crystal  symmetry  method  states at the Fermi level [per eV per atom]
Ca2Rh4ZnAs3  P-4m2, no. 115  DFT-r2SCAN  0.48